DFT results

Calculations on A-site-ordered perovskite SrCu3Ru4O12 with r²SCAN yield an atomic volume of 10 Å³/atom.

Calculations on Mg2In2Se5 in P-3m1 with r2SCAN+rVV10 yield a thermal-conductivity-weighted median phonon mean free path at 300 K from r2SCAN BTE calculations of 31.2 nm and a τ_4ph⁻¹/τ_tot⁻¹ for heat-carrying modes (r2SCAN-BTE, T = 300 K) of 14.0 %.

Calculations on MgPdAl in Pnma with r2SCAN+rVV10 yield an atomic volume of 16 Å³/atom.

Calculations on Sc4Ir2Pt in Fd-3m with r²SCAN yield a net magnetization of 0.0 Bohr magnetons per atom.

With isotropic Eliashberg theory in r2SCAN, we obtain for ScTi4N5 in C2/m (spin-orbit: if heavy) a superconducting critical temperature Tc from the isotropic Eliashberg equations of 5.9 K.

With r²SCAN, we obtain for Nb4Ni3 in P6/mmm a root mean square Fermi velocity of 3.75 10⁵ m/s, a plasma frequency along the a axis of 3.32 eV, an unscreened plasma frequency along b of 3.32 eV and a Drude plasma frequency for E ∥ c of 6.02 eV.

With r²SCAN, we obtain for Pd5Al6 in Immm a formation energy from the elements of -0.8 eV atom⁻¹.

With PBEsol, we obtain for CoIn in P4/nmm an atomic volume of 18 Å³/atom.

Calculations on Bi2IrO6 in P4_2/mnm with r2SCAN, from the optical spectrum yield a ħω_p (Drude) of 1.54 eV.

With r²SCAN, we obtain for LaFeSi in P4/nmm a net magnetization of 0.0 Bohr magnetons per atom.

Calculations on YCu2ScTe4 in P2/m with HSE06 yield a calculated Eg (direct) of 1.30 eV, a bandgap calculated with spin–orbit coupling (SOC) of 0.69 eV, a density ρ of 5.79 g/cm³ and a decomposition energy (negative if stable) of 22 meV per atom.

With perturbation theory (r2SCAN), we obtain for Ag2ZnGeS4 in Pc (temperature: 600, bands: hse06, carriers: electrons, doping: 19) a high-frequency dielectric constant used as input to AMSET of 6.3.

Calculations on SrGeSe2 in P2_1/c with r2SCAN+rVV10 yield a net magnetization of 0.0 Bohr magnetons per atom.

Calculations on ordered Cs0.5K0.5ClO4 in P2_1/m with r²SCAN yield an atomic volume of 17 Å³/atom.

With r²SCAN, we obtain for a (112)-oriented Pd5AlSb surface in P4/mmm a γ_surf of 1.3 J/m².

With r²SCAN, we obtain for Pd6Au3In in P2_1/m a root mean square Fermi velocity of 4.93 10⁵ m/s, a plasma frequency along the a axis of 4.27 eV, an unscreened plasma frequency along b of 4.44 eV and a Drude plasma frequency for E ∥ c of 4.69 eV.

Calculations on Cd3SeS2 in Cmc2_1 (temperature: 600, bands: hse06, carriers: electrons, doping: 19) with strained cells' levels (r2SCAN, without spin-orbit coupling) yield a conduction-band deformation potential of 4.2 eV.

With r²SCAN, we obtain for Co5Ni3 in Cmmm a maximum atomic magnetic moment μ_max of 2.01 Bohr magnetons, a volume magnetization μ0M of 1.55 T, an unsigned degree of spin polarisation at EF of 69 % and an E(lowest non-FM order) − E(FM) of 121 meV per magnetic atom.

Calculations on Ba3Sn2O7 in I4/mmm with HSE06 yield a calculated Eg (direct) of 3.87 eV.

Calculations on NaAs in P2_12_12_1 with strained cells' levels (r2SCAN, without spin-orbit coupling) yield a hole deformation potential of 0.7 eV.

Calculations on Mg2CdSe3 in Cmc2_1 with r2SCAN+rVV10 yield a density ρ of 4.11 g/cm³, a decomposition energy (negative if stable) of 14 meV per atom and an E_coh of 3.39 eV atom⁻¹.

With DD-r2SCANH with spin-orbit coupling, we obtain for ordered Mg0.4Cd0.2Zn0.4Te in I-4m2 a calculated electronic band gap of 2.4 eV.

Calculations on LuZnAsO in P4/nmm with r²SCAN yield a density ρ of 8.30 g/cm³, a decomposition energy (negative if stable) of 20 meV per atom and an E_coh of 4.84 eV atom⁻¹.

Calculations on Li4Fe(P3O9)2·4H2O in P-1 with r2SCAN+U yield a density ρ of 2.41 g/cm³ and a decomposition energy (negative if stable) of 42 meV per atom.

With r²SCAN, we obtain for Sc4AsSe3 in Pm-3m a net magnetization of 0.0 Bohr magnetons per atom.

With Boltzmann equation in r2SCAN, we obtain for CdPo in F-43m a relative coherence contribution to the lattice thermal conductivity at 300 K (BTE, r2SCAN) of 1.75 % and a ⟨Γ/ω⟩ (phonon BTE, r2SCAN, 300 K) of 2.66 %.

With r2SCAN+rVV10, we obtain for a (31-1)-oriented SbTeS3 surface in P2_1/m (remark: perhaps lowered by a distortion) a γ_surf of 0.1 J/m².

With r²SCAN, we obtain for Sc5GeS5 in C2/m an electrical resistivity of a square nanowire 8 nm wide at 300 K (r2SCAN, with any SOC correction) of 44.3 μΩ·cm, an electron Drude lifetime τD at T = 300 K from r2SCAN, with spin–orbit correction if any of 21.5 fs, a phonon contribution to the electrical resistivity at 77 K (Ziman formula) of 2.32 μΩ·cm, a plasma frequency ωp (r²SCAN, with any spin-orbit correction) of 2.95 eV, a temperature coefficient of the phonon-limited resistivity at 300 K (r2SCAN, with any spin-orbit correction) of 0.401 % per K and a r2SCAN electrical resistivity anisotropy ratio (max/min, including any SOC correction) of 1.26.

With AMSET, without screening, in r2SCAN with spin-orbit coupling, we obtain for wurtz-stannite Cu2MgSiSe4 (temperature: 600, carriers: holes, doping: 19) a hole mobility at 600 K (AMSET) of 10 cm2/V·s, a p-type Seebeck coefficient S (10¹⁹ cm⁻³, 600 K, AMSET) of 438 μV/K and an AMSET power factor S²σ at optimal hole doping at 600 K of 7.9 μW/(cm K²).

Calculations on CuC2N3 in Cmcm with rev-vdW-DF2 yield a formation energy from the elements of 0.3 eV atom⁻¹.

Calculations on EuY2O4 in Fd-3m with r²SCAN yield a thermal-conductivity-weighted median phonon mean free path at 300 K from r2SCAN BTE calculations of 118.7 nm and a τ_4ph⁻¹/τ_tot⁻¹ for heat-carrying modes (r2SCAN-BTE, T = 300 K) of 2.8 %.

With r²SCAN, we obtain for NaIn(CO3)2 in R-3 a shear modulus of elasticity of 36 GPa and a Young's modulus of elasticity of 91 GPa.